Computed values

crystal & theory & remark & result \\
\hline
the reaction Rh(CH2CHCCH2)(Cp)* → Rh(Cp)* + CH2CHCCH2* on Rh(211) & optB88-vdW//rev-vdW-DF2 & the same calculation in rev-vdW-DF2 missed its lab check & activation barrier from the adsorbed reactant 0.03 eV \\
elementary step C₂H₄* → 2CH₂* on the Pt(111) surface & optB88-vdW//rev-vdW-DF2 & the same calculation in rev-vdW-DF2 missed its lab check & activation barrier from the adsorbed reactant 2.08 eV; energy of the transition state relative to the gas-phase reactant 0.62 eV \\